Calculated properties

With a mean-field microkinetic model on RPBE//rev-vdW-DF2 (worse than guessing on published processes), we obtain for thermal ALD of NiAl on Al-terminated NiAl(100) from Ni(CO)4, then AlCl3, then H2 (doses: 10 Pa for 2 s then 100 Pa for 10 s then 100 Pa for 10 s, with 5 s purges) (remark: this model missed its lab check; growth from the precursor alone may be false; the model has no sink for the precursor's carbon, so any that stays limits growth; saturation is unsure, as dense layers rebuild the surface; unlimited, CVD-like growth from an endless supply of gas, with solid C favoured; the precursor alone deposits more if its residues can form a compound; not yet steady) a net Al growth per cycle at 300 °C of 0.88 atoms/nm² and a net Ni growth per cycle at 300 °C of 1.2 atoms/nm².
Calculations on Ni2Al3 thermal ALD with alternating Ni(CH2CHCH2)2 and AlH(CH3)2 pulses, Ni(CH2CHCH2)2 first, on Al-terminated Ni2Al3(10-11) (doses: 10 Pa for 2 s then 100 Pa for 10 s, with 5 s purges) with a mean-field microkinetic model on rev-vdW-DF2 (worse than guessing on published processes) (remark: this model missed its lab check; growth from the precursor alone may be false; the precursor already loosens a ligand as it lands; the model has no sink for the precursor's carbon, so any that stays limits growth; the cycles deposit an excess of the co-reactant's metal, with solid C favoured; the co-reactant alone keeps depositing its own metal; not yet steady) yield a net Al growth per cycle at 200 °C of 21 atoms/nm² and a net Ni growth per cycle at 200 °C of 0.00 atoms/nm².
With a mean-field microkinetic model on RPBE//rev-vdW-DF2 (worse than guessing on published processes), we obtain for thermal ALD of CuAl on Al/Cu-terminated η2-CuAl(001) (axes b < c < a) from Cu(P(CH3)3)Cp, then AlCl3, then H2 (doses: 10 Pa for 2 s then 100 Pa for 10 s then 100 Pa for 10 s, with 5 s purges) (remark: this model missed its lab check; the precursor already loosens a ligand as it lands; the model has no sink for the precursor's carbon, so any that stays limits growth; saturation is unsure, as dense layers rebuild the surface; self-limited growth, off the film's composition, with solid C favoured) a net Al growth per cycle at 300 °C of 0.00 atoms/nm² and a net Cu growth per cycle at 300 °C of 0.85 atoms/nm².
Calculations on thermal ALD of RuAl on Al/Ru-terminated RuAl(110) from Ru(acac)3, then Al(C2H5)3 (doses: 10 Pa for 2 s then 100 Pa for 10 s, with 5 s purges, acac: acetylacetonate) with a mean-field microkinetic model on RPBE//rev-vdW-DF2 (worse than guessing on published processes) (remark: this model missed its lab check; the precursor already loosens a ligand as it lands; the model has no sink for the precursor's carbon, so any that stays limits growth; no growth of RuAl, with solid C favoured; that may be false, as this functional puts deposition too far uphill; not yet steady) yield a net Al growth per cycle at 300 °C of 0.032 atoms/nm², a net Ru growth per cycle at 300 °C of 0.00 atoms/nm², a net Al growth per cycle at 400 °C of 0.0098 atoms/nm² and a net Ru growth per cycle at 400 °C of 0.00 atoms/nm².
With a mean-field microkinetic model on RPBE//rev-vdW-DF2 (worse than guessing on published processes), we obtain for thermal ALD of CuAl2 on Al-terminated θ-CuAl2(001) from [Cu(iPr-amd)]2, then Al(N(CH3)2)3, then H2 (doses: 10 Pa for 2 s then 100 Pa for 10 s then 100 Pa for 10 s, with 5 s purges, iPr-amd: N,N'-diisopropylacetamidinate) (remark: this model missed its lab check; the precursor already loosens a ligand as it lands; the model has no sink for the precursor's carbon, so any that stays limits growth; saturation is unsure, as dense layers rebuild the surface; no growth of CuAl2, with solid C favoured; that may be false, as this functional puts deposition too far uphill) a net Al growth per cycle at 100 °C of -0.0069 atoms/nm² and a net Cu growth per cycle at 100 °C of 0.00 atoms/nm².